Formula; Space group; System; Theory; Remark; Result
the aqueous reaction HCl + Zr(OH)3(OSi(OH)3) → Si(OH)4 + ZrCl(OH)3; -; undissociated molecules at 1 mol/L in pure water, no explicit solvent; ωB97M-V/C-PCM//B3LYP-D4; checked against only a few measurements; Δ_rG(25 °C) -26.6 kJ/mol
B at the fcc Rh Σ9 (221)[1-10] symmetric tilt GB; -; one solute atom per 0.87 nm²; RPBE; the same calculation in r2SCAN missed its lab check; segregation energy at the most stable site, relative to an interstitial site in bulk Rh (negative = favorable segregation) -0.91 eV
gas-phase dissociative ionization e⁻ + SiF3(OiPr) → SiF2(OiPr) + F⁺ + 2 e⁻; -; -; ωB97M-V//ωB97X-D3(BJ); not checked against measurements; thermochemical onset at 0 K 24.49 eV
amorphous InGaZnO4 quenched at 3 K/ps; -; "Zn atom (bonded to 4 O; 2.99 Å from the defect) at interstitial H (charge -1; as H on metal; nearest metals Zn at 1.5 Å, Ga at 2.5 Å, Ga at 2.7 Å, In at 2.9 Å and Ga at 3.0 Å)"; HSE06 on r2SCAN geometries; "such values missed their lab check; a learned potential made the glass; usually not the lowest form at this charge; includes a lasting rearrangement of the glass"; nuclear quadrupole coupling constant C_Q of ⁶⁷Zn 18.8 MHz
a free-standing (110) film of 8 cation layers cut from monoclinic (P21/c) Hf0.5Zr0.5O2; -; Hf and Zr in alternate planes, with 3 H2O taken up on each face per 38 Å² cell; r2SCAN+rVV10; "not checked against measurements; sensitive to the arrangement of H"; "average cation Bader charge in cation layer 1 (counted from the surface with the higher vacuum level) 2.69 e; average cation Bader charge in cation layer 2 (counted from the surface with the higher vacuum level) 2.67 e; average cation Bader charge in cation layer 3 (counted from the surface with the higher vacuum level) 2.67 e; average cation Bader charge in cation layer 4 (counted from the surface with the higher vacuum level) 2.67 e; average cation Bader charge in cation layer 5 (counted from the surface with the higher vacuum level) 2.67 e; average cation Bader charge in cation layer 6 (counted from the surface with the higher vacuum level) 2.66 e"
PtSi; Pnma; random distribution of interstitial oxygen, 12.0 per 100 lattice sites; DFT (PBEsol); "the perfect host distorts too; the lattice partly rebuilt itself on relaxing; a cell changed shape, which a film might not allow; not fully relaxed"; Fermi-level DOS per atom 0.25 states/(eV atom)
aqueous cleavage of the Si-O bond of Si(C3H7)(OH)2-OSiH3 (a cluster model of a low-k film or a silane's monolayer) by water; -; 3 further explicit waters, in pure water, associative path; ωB97M-V/SMD//B3LYP-D4; this method missed its lab check; "Gibbs free energy of association of the separated reactants into the reactant complex at 25 °C 13.6 kJ/mol; Gibbs free energy of the intermediate (adduct) relative to the separated reactants at 25 °C 109.6 kJ/mol; free energy of the second transition state (Si–O bond breaking and 2 hydrogen transfers) with respect to the isolated reactants at 25 °C 114.6 kJ/mol; G_rel of the product complex (25 °C, reference: infinitely separated reactants) 25.6 kJ/mol"
an isolated pair of neutral Rh and Re atoms; -; lowest electronic state found, head-on collision, by centre-of-mass energy; scalar-relativistic PBE0; not checked against measurements; "closest-approach distance at 300 eV 0.951 Å; closest-approach distance at 1000 eV 0.725 Å; closest-approach distance at 3000 eV 0.533 Å"
amorphous MoO3 with 4.1 OH per nm² (a model of molybdenum's native oxide); -; "reaction Ru(C6H6)(chd) → C12H13Ru* + H* (by C-H scission; Ru(C6H6)(chd) = (benzene)(1,3-cyclohexadiene)ruthenium), 1.46 nm² cell"; r2SCAN+rVV10; "its electronic state is in doubt; one patch of a glass that a learned potential made"; lower limit on the imaginary-mode wavenumber at the TS 1283 cm-1
BN (boron nitride); F-43m; Zn substituting for B, in its lowest form at each charge; DD-r2SCAN; not checked against measurements; "trap level E_t − E_v (0/-) 1.18 eV; d(E_T − E_V)/dp, 0/-1 level 2 meV/GPa; d(E_C − E_T)/dp, 0/-1 level 1 meV/GPa"
fluorinated β-phase Ga2O3(010) with 11.6 F per square nanometre; -; ligand transfer F* + AlCl(CH3)2 → Cl* + AlF(CH3)2, which hands Cl to a top Ga atom (originally bonded to 3 F and 2 O), 1.37 nm² cell; r2SCAN+rVV10; "the ligand ends on another atom; the surface is metastable, as it has a lower form"; Cl-Ga distance in the product between the atoms that were meant to bond 3.58 Å
Ir2/Mo(110); -; unreacted with the surface; DFT (PBEsol); the same calculation in r2SCAN+rVV10 missed its lab check; energy of the heaped or upright form less the flat-lying form 4.59 eV
RuAl(110) (clean surface); -; Ru atom (bonded to 6 C, and to 2 Al and 2 Ru of the surface) of intact adsorbed (2,4-dimethylpentadienyl)(ethylcyclopentadienyl)ruthenium, coverage 1.00 per nm²; r2SCAN ΔSCF on r2SCAN+rVV10 geometries; "its lab check passed, but had no case like this; partly dissociated, with a bond stretched by over 18%; its calibration, in a metal, may not carry over; less sure for a transition metal in a compound"; Ru 3d5/2 XPS peak position on a Fermi-referenced binding-energy scale calibrated with one measured line 279.54 eV
the gas-phase dissociative electron attachment e⁻ + [CuI]2 → CuI⁻ + CuI; -; -; CCSD(T)//ωB97X-D3(BJ); not checked against measurements; thermochemical onset at 0 K 1.13 eV
(101) surface of α-cristobalite SiO2 with a single-silanol density of 4.9 nm⁻²; -; etch step (*O)3SiH + H2O(g) → (*O)3Si(OH) + H2(g) (H2O replacing H), 1.63 nm² cell; r2SCAN+rVV10; -; "highest occupied energy level of the slab relative to vacuum after the reaction step and removal of any gaseous product -8.31 eV; lowest unoccupied energy level of the slab relative to vacuum after the reaction step and removal of any gaseous product -1.59 eV; change in outward dipole moment per cell after the reaction step and removal of any gaseous product, relative to the surface before the step -0.15 e Å"
V_O in a-In-Ga-Zn-O (In:Ga:Zn = 2:1:3); -; -; HSE06 + transition-state theory with r2SCAN prefactors; "a learned potential made the glass; not checked against measurements"; sample-to-sample spread (σ) of the diffusion activation energy E_a, q = +2, over 100–400 °C 0.27 eV
copper at the coincidence-lattice interface of aluminum (111) with the titanium-terminated (111) face of TiN; -; one solute atom per 0.90 nm², matched at 13:12 surface cells, rotated by 16.1°, TiN strained by -1.7% and -1.7%; r2SCAN meta-GGA; "not checked against measurements; an idealized interface, with no sites tried inside the TiN; the fracture surfaces are metastable; a lower, rearranged form isn't counted; the conductor would break within itself first"; fracture-surface segregation energy of a solute from a substitutional site in bulk Al to the TiN fracture surface, negative if bound 0.38 eV
gaseous In(MeCp)Me; -; name: methyl(methylcyclopentadienyl)indium; binary-encounter-Bethe (BEB) theory on Hartree-Fock orbitals with an ωB97M-V threshold; not checked against measurements; "Maxwellian electron-impact ionization rate coefficient at T_e = 2 eV 1.6e-15 m³/s; Maxwellian electron-impact ionization rate coefficient at T_e = 3 eV 8.1e-15 m³/s; Maxwellian electron-impact ionization rate coefficient at T_e = 5 eV 3.8e-14 m³/s; Maxwellian electron-impact ionization rate coefficient at T_e = 10 eV 1.6e-13 m³/s"
Si(100)-(2×1):H with one H per dimer atom; -; "reaction Si-H* + Ru(dmpd)2 → Si-Ru(dmpd)* + Hdmpd (with further changes of bonds; Ru(dmpd)2 = bis(2,4-dimethylpentadienyl)ruthenium), 1.18 nm² cell"; r2SCAN+rVV10; other bonds change too; newly formed Ru-Si bond length in the product 2.36 Å
WC; P-6m2; vacancy-mediated Ag diffusion, on C's site, paired with a vacancy of C; HSE06 on r2SCAN geometries; "not checked against measurements; an upper bound; a hybrid on so coarse a k-mesh is unreliable in a metal; activation energies built on it missed their lab check"; activation energy for migration within the (001) plane 4.10 eV
Al3Ni; Pnma; Ni_Al-V_Al pair; PBEsol + transition-state theory with r2SCAN vibrations; "the same calculation in r2SCAN missed its lab check on diffusion in compounds; its lowest form is Ni vacancy plus 2 × Ni on Al's site; a lower path may exist"; log₁₀ of the defect's own diffusivity parallel to a (cm²/s, not multiplied by defect concentration) at 300 °C -11.3
tetragonal-phase (P4mm) KNbO3(001) with LaO-terminated LaNiO3(001) top and bottom contacts shorted together; -; 17 cation planes thick, ending in NbO2, cubic perovskite LaNiO3 strained to fit the film, abrupt single-domain model; RPBE on r2SCAN+rVV10 geometries; "not checked against measurements; sensitive to the k-mesh; carriers spilled into the film in r2SCAN+rVV10, so barriers and fields reflect a pinned band edge, not the interface; rough, as the potential in the film isn't linear"; electric field in the film perpendicular to the interfaces (positive in the polarisation direction) -0.1 MV/cm
one Al atom on free-standing monolayer 1H-MoS2 with three empty S columns about one ring; -; -; rev-vdW-DF2 on r2SCAN+rVV10 geometries; "not checked against measurements; leaving the opening costs more"; trans-sheet penetration energy barrier measured from the as-landed position 1.20 eV
CH3CHCH2 adsorbed on Si-terminated MnP-type RhSi(011) (axes b < a < c); -; -; RPBE//rev-vdW-DF2; the same calculation in rev-vdW-DF2 missed its lab check; "binding energy to the surface (negative if bound) -0.26 eV; formation energy referenced to gas-phase CH4 and H2 2.78 eV"